Co1 Ir1 Si2 Sr2 (P-4m2) by r2SCAN+rVV10 -> DOS near E$_F$ (about ±0.4 eV) 0.491 states/eV per atom
Pd3Au13 (Amm2) by DFT (PBEsol) -> DOS near E$_F$ (about ±0.4 eV) 0.308 states/eV per atom
M-type GdTaO$_4$, Zr$_{Gd}$, 1/4 substitution by SevenNet-l3i5 (machine-learned potential) -> substitution energy 2.10 eV
Mg1 O8 Sn5 Zn2 (Pmm2) by DFT (r2SCAN) -> calculated electronic band gap 1.35 eV
As1 Au1 K1 Rb1 (Ama2) by vdW-DF3-opt1 (remark: doubtful) -> harmonic mean of the directional hole effective masses 1.621 m_0
Cd1 Hg1 Se4 Zn2 (I-4) by hybrid DFT (HSE06) -> atomic volume 26.0 Å³/atom
Cs2 Ge1 I4 (I4/mmm) by DFT (PBEsol) -> calculated electronic band gap 0.90 eV
Au3 Pd3 Sc1(0001) (R-3), 9.3 Å slab by hybrid DFT (HSE06) -> work function φ 4.75 eV
Co1 Ni1 Pt4 (P4/mmm) by DFT (PBEsol) -> DOS near E$_F$ (about ±0.2 eV) 1.234 states/eV per atom, spin polarization around the Fermi energy -45.57 %, Voigt–Reuss–Hill shear modulus 108.9 GPa, Young's modulus (Voigt–Reuss–Hill average) 287.3 GPa, elastic constant C$_{11}$ 460.5 GPa, elastic constant C$_{12}$ 142.4 GPa
Cd3 Te5 Zn2 (Cm), Ga$_{Cd}$ (site 3 of 3), 1/9 substitution by DFT (PBEsol) -> a-axis lattice constant 7.724 Å, unit-cell edge length b 4.451 Å, c lattice constant 18.55 Å, ⟨d$_{NN}$⟩ (dopant site, 4-fold coordination) 2.726 Å, relative change in mean atomic volume -0.200 %
Al1 Fe8 Nb2 Ta1 (P3m1), Cu$_{Fe}$ (site 2 of 4), 1/24 substitution by DFT (r2SCAN) -> DOS near E$_F$ (about ±0.4 eV) 0.775 states/eV per atom, spin polarization around the Fermi energy 14.98 %, total spin magnetic moment of the cell 44.25 μ_B, largest local magnetic moment (spin contribution) 2.498 μ_B
Ga2 Mn1 Rh3(11-20) (P-3m1), 4.2 Å slab by DFT (PBEsol) -> magnetic moment per atom 0.67 Bohr magnetons per atom
La8Bi4SbTe3 (R-3m), neutral Te vacancy, 32-atom cell, from the pure elements by DFT (r2SCAN) -> formation energy 4.68 eV
CdI2-type NiO$_2$, Co$_{Ni}$, 1/18 substitution by rVV10 (remark: doubtful) -> calculated width of the largest electronic gap close to E$_F$ 0.304 eV
Mo1 Si1 Ta1, (010) film, film thickness ca. 12 Å, Miller indices {100} in the underlying tetragonal lattice, Ti substitution at the outermost Ta positions by DFT (r2SCAN) -> calculated electronic band gap 0.00 eV
SnTiO3 (P-1), Bi substituting for Sn, 1 in 6 by DFT (LDA) -> total spin magnetic moment of the cell 0.998 μ_B, largest local magnetic moment (spin contribution) 0.648 μ_B
Pd7 Sn1 (Fm-3m) by DFT (LDA) -> DOS near E$_F$ (about ±0.4 eV) 1.152 states/eV per atom
F6 Mn1 Na1 Rb2(100) (I4/mmm), 11.7 Å slab by hybrid DFT (HSE06) -> E$_{vac}$ − E$_{CBM}$ 3.49 eV
L12 NbRu$_3$, Au$_{Ru}$, 1/24 substitution by hybrid DFT (HSE06) -> DOS near E$_F$ (about ±0.4 eV) 0.781 states/eV per atom
Ag3 Pt1 Zn4(110) (P4/mmm), 10.2 Å slab by hybrid DFT (HSE06) (remark: doubtful) -> DOS near E$_F$ (about ±0.2 eV) 0.304 states/eV per atom
A-type Y$_2$O$_3$, Rh$_{Y}$, 1/12 substitution by BEEF-vdW -> calculated energy separation between the highest filled and lowest empty states 1.731 eV
Cu3Au-type Mn$_3$Sb(111), 6.5 Å slab by DFT (PBEsol) -> work function φ 4.29 eV
Ni1 Ru2 (Cmcm), Au$_{Ni}$, 1/12 substitution by DFT (PBEsol) -> substitution energy 1.30 eV
Cd2 Cu9 Pr1(100) (P4/mbm), 4.2 Å slab by DFT (PBEsol) -> specific surface energy 1.51 J/m2